Calculations on N2 Te1 Zr2 (P63/mmc) (10 GPa) with PBEsol yield a density of states within about 0.2 eV of the Fermi level of 0.098 states/eV per atom.
Calculations on Al1 In1 Mg1 Se4 (I-4) with PBEsol yield a mean electronic relative permittivity of 6.238, a long-wavelength refractive index (mean over directions) of 2.498 and a birefringence (extraordinary less ordinary index) of 0.038.